Computed values

Crystal	Space group	Functional	Heat of formation [eV/atom]
SrHBr	P4/nmm, no. 129	HSE06+D3	-1.63